- Cd2OS in I-42d, Ga on Cd's site: a hydrogen-like model (on r2SCAN's band mass) (remark: a hydrogen-like estimate) donor level below the CBM (HSE06) 0.01 eV, deepest defect transition level measured from the nearer of the VBM and CBM (HSE06) 0.01 eV
- Sr9Sn3O2 in P-3m1, interstitial H: a hydrogen-like model (on r2SCAN's band mass) (remark: a hydrogen-like estimate) donor level below the CBM (HSE06) 0.00 eV, deepest defect transition level measured from the nearer of the VBM and CBM (HSE06) 0.00 eV
- ceria (CeO2) in Fm-3m, F_O defect: the study of a defect in HSE06 (with r2SCAN's lattice and size correction) donor level below the CBM (HSE06) 0.54 eV, deepest defect transition level measured from the nearer of the VBM and CBM (HSE06) 0.54 eV
- beta-GeS2 in P21/c, Ta_Ge defect: the study of a defect in HSE06 (with r2SCAN+rVV10's lattice and size correction) donor level below the CBM (HSE06) 1.69 eV, acceptor transition level of the defect above the valence band maximum (HSE06) 2.84 eV, deepest defect transition level measured from the nearer of the VBM and CBM (HSE06) 1.69 eV
- β-ZnP2 in P21/c, interstitial Fe: the study of a defect in HSE06 (with r2SCAN's lattice and size correction) donor level below the CBM (HSE06) 0.52 eV, deepest defect transition level measured from the nearer of the VBM and CBM (HSE06) 0.52 eV
- monoclinic Ga<sub>3</sub>AlN<sub>4</sub> in Pm, no. 6, Bi on the Al site: the study of a defect in HSE06 (with r2SCAN's lattice and size correction) donor level below the CBM (HSE06) 1.61 eV, deepest defect transition level measured from the nearer of the VBM and CBM (HSE06) 1.61 eV
- Ba2Ti3O8 in C2/m, Sb on Ti's site: the study of a defect in HSE06 (with r2SCAN's lattice and size correction) donor level below the CBM (HSE06) 1.20 eV, acceptor transition level of the defect above the valence band maximum (HSE06) 3.14 eV, deepest defect transition level measured from the nearer of the VBM and CBM (HSE06) 1.20 eV
- N6 Sc1 Y5 in C2/m, Nb_Y defect: a hydrogen-like model (on r2SCAN's band mass) (remark: a hydrogen-like estimate) donor level below the CBM (HSE06) 0.00 eV, deepest defect transition level measured from the nearer of the VBM and CBM (HSE06) 0.00 eV
- Hf1 O4 Zr1 in P-1, H_O defect: the study of a defect in HSE06 (with r2SCAN's lattice and size correction) donor level below the CBM (HSE06) 0.35 eV, acceptor transition level of the defect above the valence band maximum (HSE06) 5.19 eV, deepest defect transition level measured from the nearer of the VBM and CBM (HSE06) 0.35 eV
- ReTe2 in P-1, interstitial W: the study of a defect in HSE06 (with r2SCAN+rVV10's lattice and size correction) donor level below the CBM (HSE06) 0.53 eV, acceptor transition level of the defect above the valence band maximum (HSE06) 0.57 eV, deepest defect transition level measured from the nearer of the VBM and CBM (HSE06) 0.33 eV
- calcium-ferrite-type CaGa2O4, v_Ca defect: the study of a defect in HSE06 (with r2SCAN's lattice and size correction) donor level below the CBM (HSE06) 3.89 eV, acceptor transition level of the defect above the valence band maximum (HSE06) 1.49 eV, deepest defect transition level measured from the nearer of the VBM and CBM (HSE06) 1.49 eV
- β-Ga2O3, vanadium replacing Ga: the study of a defect in HSE06 (with r2SCAN's lattice and size correction) donor level below the CBM (HSE06) 1.93 eV, deepest defect transition level measured from the nearer of the VBM and CBM (HSE06) 1.93 eV
- O2 Si1 in Cm, vanadium replacing Si: the study of a defect in HSE06 (with r2SCAN's lattice and size correction) donor level below the CBM (HSE06) 4.91 eV, acceptor transition level of the defect above the valence band maximum (HSE06) 4.96 eV, deepest defect transition level measured from the nearer of the VBM and CBM (HSE06) 2.51 eV
- Br2 Se1 Sr2 in P-3m1, Sb_Sr defect: the study of a defect in HSE06 (with r2SCAN+rVV10's lattice and size correction) donor level below the CBM (HSE06) 1.59 eV, acceptor transition level of the defect above the valence band maximum (HSE06) 3.00 eV, deepest defect transition level measured from the nearer of the VBM and CBM (HSE06) 1.59 eV
- As2 S2 Se1 in P21/c, Se_As defect: the study of a defect in HSE06 (with r2SCAN+rVV10's lattice and size correction) donor level below the CBM (HSE06) 0.98 eV, acceptor transition level of the defect above the valence band maximum (HSE06) 0.94 eV, deepest defect transition level measured from the nearer of the VBM and CBM (HSE06) 0.89 eV
- 3C-SiC, W_Si defect: the study of a defect in HSE06 (with r2SCAN's lattice and size correction) donor level below the CBM (HSE06) 0.46 eV, deepest defect transition level measured from the nearer of the VBM and CBM (HSE06) 1.11 eV
- Lu2 O4 in C2/m, Cl_i defect: the study of a defect in HSE06 (with r2SCAN's lattice and size correction) donor level below the CBM (HSE06) 4.79 eV, acceptor transition level of the defect above the valence band maximum (HSE06) 1.19 eV, deepest defect transition level measured from the nearer of the VBM and CBM (HSE06) 1.19 eV
- Ba3Ho2O6 in I4/mmm, no. 139, substitutional Pb impurity at the Ho site: the study of a defect in HSE06 (with r2SCAN's lattice and size correction) (remark: 4f levels left out) donor level below the CBM (HSE06) 2.05 eV, acceptor transition level of the defect above the valence band maximum (HSE06) 1.94 eV, deepest defect transition level measured from the nearer of the VBM and CBM (HSE06) 1.94 eV
- ilmenite-type LiNbO3 in R-3, Li_i defect: the study of a defect in HSE06 (with r2SCAN's lattice and size correction) donor level below the CBM (HSE06) 1.00 eV, acceptor transition level of the defect above the valence band maximum (HSE06) 4.62 eV, deepest defect transition level measured from the nearer of the VBM and CBM (HSE06) 1.00 eV
- HfSe2 in P-3m1, Cl on Se's site: a hydrogen-like model (on r2SCAN+rVV10's band mass) (remark: a hydrogen-like estimate) donor level below the CBM (HSE06) 0.01 eV, deepest defect transition level measured from the nearer of the VBM and CBM (HSE06) 0.01 eV
- CsNa2AuS2 in Pnnm, no. 58, substitutional Ho impurity at the Na site: the study of a defect in HSE06 (with r2SCAN+rVV10's lattice and size correction) donor level below the CBM (HSE06) 1.10 eV, deepest defect transition level measured from the nearer of the VBM and CBM (HSE06) 1.10 eV
- luzonite Ga3AlAs4, Ti_Ga defect: the study of a defect in HSE06 (with r2SCAN's lattice and size correction) donor level below the CBM (HSE06) 1.24 eV, acceptor transition level of the defect above the valence band maximum (HSE06) 1.35 eV, deepest defect transition level measured from the nearer of the VBM and CBM (HSE06) 0.42 eV
- Cs1 Pr1 Se2 in R-3m, Al_i defect: the study of a defect in HSE06 (with r2SCAN+rVV10's lattice and size correction) (remark: 4f levels left out) donor level below the CBM (HSE06) 0.20 eV, deepest defect transition level measured from the nearer of the VBM and CBM (HSE06) 0.77 eV
- Bi4As2Se3 in P-3m1, Ru on Bi's site: the study of a defect in HSE06 (with r2SCAN+rVV10's lattice and size correction) donor level below the CBM (HSE06) 0.33 eV, acceptor transition level of the defect above the valence band maximum (HSE06) 0.59 eV, deepest defect transition level measured from the nearer of the VBM and CBM (HSE06) 0.31 eV